Calculated properties

## HfZnAs<sub>2</sub> (hafnium zinc arsenide) (P3m1)
r²SCAN+rVV10 results
density: 7.69 g/cm³
cohesive energy: 4.24 eV/atom
states at Fermi level: 0.102 per eV per atom

## LaYIr2P2 (Imm2)
r2SCAN results
density: 9.45 g/cm³
energy above competing phases: 38 meV/atom
states at Fermi level: 0.53 per eV per atom